Computed values

## Fe<sub>6</sub>Pd<sub>3</sub>PtNi<sub>4</sub> (space group #1)
EAM (force field) results
shear modulus (Hill average): 44.88 GPa
Young's modulus (Hill average): 122.5 GPa
highest zone-centre vibration of the computed cell: 263.5 cm⁻¹
energy of mixing from Fe3Pt2Ni2 and Fe3Pd2Ni2 in the C2/m structure: 10.64 meV/atom
Poisson's ratio (Hill average): 0.365
longitudinal speed of sound in a polycrystal: 4.494 km/s